Computed values

| formula | system | method | remark | result |
|---|---|---|---|---|
| surface dissociation step SiHI$_{2}$* + * → SiI$_{2}$* + H* on Ni/Si-terminated NiSi(111) | - | harmonic transition-state theory on RPBE//rev-vdW-DF2 | the surface itself rearranges; no saddle, as the path falls straight to the products | log10 of the rate constant of the forward reaction in s⁻¹ at 200 °C 10.7; log10 of the rate constant of the forward reaction in s⁻¹ at 300 °C 11.1; log10 of the rate constant of the forward reaction in s⁻¹ at 400 °C 11.4 |
| MoO$_{2}$Cl(ads) → MoOCl(ads) + O(ads) on Si-terminated Mo$_{3}$Si(110) | - | harmonic transition-state theory on r²SCAN+rVV10//rev-vdW-DF2 | the same calculation in rev-vdW-DF2 missed its lab check on barriers; the barrier may be far too high, as the path may not begin at the reactant's lowest pose | log10 of the rate constant of the forward reaction in s⁻¹ at 200 °C 4.2; log10 of the rate constant of the forward reaction in s⁻¹ at 300 °C 5.7; log10 of the rate constant of the forward reaction in s⁻¹ at 400 °C 6.8; log10 of the reverse reaction rate per site in s⁻¹ at unit coverages and 300 °C 6.6 |
| reaction Ru(dmbd)(CO)2* → Ru(dmbd)(CO)* + CO* on Ru(10-11) | dmbd: 2,3-dimethylbutadiene | harmonic transition-state theory on rev-vdW-DF2 | this method missed its lab check on barriers | log10 of the rate constant of the forward reaction in s⁻¹ at 200 °C 10.3; log10 of the rate constant of the forward reaction in s⁻¹ at 300 °C 10.9; log10 of the rate constant of the forward reaction in s⁻¹ at 400 °C 11.3; log10 of the reverse reaction rate per site in s⁻¹ at unit coverages and 300 °C 5.8 |
| reaction Rh(cod)(Cp)* → Rh(Cp)* + cod* on Rh(111) precovered with 3.8 NH per nm² | 1.57 nm² cell, cod: 1,5-cyclooctadiene | harmonic transition-state theory on optB88-vdW//rev-vdW-DF2 | the same calculation in rev-vdW-DF2 missed its lab check on clean surfaces' barriers; DFT didn't follow the whole path; may be too fast, as any rise to the separated fragments isn't counted | log10 of the rate constant of the forward reaction in s⁻¹ at 200 °C -5.6; log10 of the rate constant of the forward reaction in s⁻¹ at 300 °C -2.3; log10 of the rate constant of the forward reaction in s⁻¹ at 400 °C 0.1; log10 of the reactive sticking coefficient at 300 °C, neglecting site blocking by the layer -10.0 |